First-principles data

| Formula | Case | Theory | Remark | ΔrH(298 K) [eV] |
|---|---|---|---|---|
| reaction Ni(Me-amd)2(g) + 8 N2O(g) → Ni(s) + 4 CO2(g) + 4 HCN(g) + 7 H2(g) + 8 N2(g) | Me-amd: N,N'-dimethylacetamidinate | ωB97M(2) with measured sublimation enthalpies | the same calculation in ωB97M-V missed its lab check | -18.28 |
| reaction 3 MoO2Cl2(g) + 4 N2H4(g) → Mo(s) + 2 MoOCl3(g) + 4 H2(g) + 4 N2(g) + 4 H2O(g) | - | ωB97M(2) with measured sublimation enthalpies | the same calculation in ωB97M-V missed its lab check | -3.75 |
| the reaction WO2Cl2(g) + 3/11 chd(g) → W(s) + 3/11 CO2(g) + 15/11 CO(g) + 2 HCl(g) + 1/11 H2O(g) | chd: 1,3-cyclohexadiene | ωB97M-V with measured sublimation enthalpies | this method missed its lab check | 1.64 |